DFT results

Bi8Te9S3 in Pm by vdW-DF2 → formation energy -0.23 eV/atom
Mg₂ScSn in #123, 2 GPa by HISS → volume 21.0 Å³/atom
BaAu₂HfSe₃S in #1 by HSE06 hybrid DFT (remark: doubtful: it includes the strain energy of another functional's geometry) → formation energy -1.14 eV/atom
MnPt₂ in #71 by HSE06 hybrid DFT (remark: not the ground state) → lowest optical phonon at the zone centre (negative if imaginary) 80.95 cm⁻¹
ordered Hf₁.₅Zr₀.₅Pd in #99 by HSE06 hybrid DFT (remark: doubtful: it includes the strain energy of another functional's geometry) → formation energy -0.57 eV/atom
monoclinic gallium(III) sulfide by M11 → computed band gap 7.83 eV [experimental value: band gap = 3.2 eV]
YZn in #63, fixed YAl cell by DFT (PBEsol) → lowest optical phonon at the zone centre (negative if imaginary) 98.00 cm⁻¹
TiHfCAs in #186 by r2SCAN-L → volume 14.6 Å³/atom
SrCrF₆ in #149, fixed SrMoF₆ cell by DFT (PBEsol) (remark: without LO-TO splitting) → highest zone-center phonon 586 cm-1
Gd₃ScO in #221, 4.5 GPa by HSE06 hybrid DFT (remark: not the ground state) → volume 23.3 Å³/atom
Ir₃PtSn₈ in #221 by r2SCAN+SOC → computed band gap 0.00 eV
Al₃BN₄ in #215, +0.5% biaxial strain parallel to (110) by MS0 → volume 9.3 Å³/atom
Mg2Cd2STe3 in Cm, -1.2% biaxial strain in the (001) plane by PET-MAD-S 1.6 (machine-learned potential) → volume 31.2 Å³/atom
palladium (Pd) by HSE06 hybrid DFT → computed band gap 0.00 eV [experimental value: band gap = 0 eV (a metal, no gap)]
strontium metatantalate (SrTa₂O₆) in #12 by HSE06 hybrid DFT → computed band gap 5.71 eV [experimental value: SrTa2O6 (orthorhombic, Pnma): band gap = 4.4 eV]
Ca₃GaN in #221 by HSE06 hybrid DFT → density of states within about 0.2 eV of the Fermi level 0.517 states/eV per atom
PtTlF6 in C2/m by rVV10 (remark: doubtful: it relaxed to a cell whose proportions differ from the given one's by over 8%; without LO-TO splitting) → highest zone-center phonon 543 cm-1
B19 TiAu by HSE06 hybrid DFT → magnetic moment 0.66 μB/atom
NaCuMgSnSe4 in I-4 by vdW-DF-C09 → hole mass (harmonic mean over directions) 0.412 m_e
BeOsSn in I4mm by N12 → formation energy -0.07 eV/atom
GaPbO3 in P-31m by DFT-LDA → hole mass (harmonic mean over directions) 0.492 m_e
MgAu₂Sn in #123 by PBEsol+SOC → density of states within about 0.2 eV of the Fermi level 0.337 states/eV per atom
MnIr5 in Cmmm by r2SCAN meta-GGA → lowest optical phonon at the zone centre (negative if imaginary) 119.2 cm⁻¹
Zn₃Cd₂S₂Te₃ in #8 by r2SCAN meta-GGA → formation energy -0.66 eV/atom
Rh₁₀NiPt in #139 by SevenNet-l3i5 (machine-learned potential) → volume 14.1 Å³/atom
SrSn₄Se₅ in #71 by rev-vdW-DF2 → computed band gap 0.23 eV
Ca₂AuNi₂ in #71 by PET-OMat-S (machine-learned potential) → shear modulus (Hill average) 27.48 GPa, Young's modulus (Hill average) 72.93 GPa, Poisson's ratio (Hill average) 0.327, longitudinal speed of sound in a polycrystal 4.000 km/s, transverse speed of sound in a polycrystal 2.028 km/s, elastic Debye temperature 251.0 K
Ba₄Ga₄AlSi₃ in #121 by MS0 → density of states within about 0.4 eV of the Fermi level 0.398 states/eV per atom
Ga2AlP3 in I-4m2, at 6 GPa by M08-HX → computed smallest direct gap 4.503 eV
gallium monochloride (GaCl) in #12, +1.2% [100]/[010] shear strain by HSE06+D3 → computed smallest direct gap 1.468 eV, energy relative to the unstrained cell 0.191 meV/atom, shear stress 0.175 GPa
Ir₂CuAl in #225 by r2SCAN meta-GGA → density 14.98 g/cm³, mean distance to the nearest neighbour 2.576 Å, lattice constant a 5.949 Å, mean distance from the Ir site to its 12 nearest neighbours 2.709 Å
Sc₂AlGaN₄ in #12 by DFT (PBEsol) → formation energy -1.35 eV/atom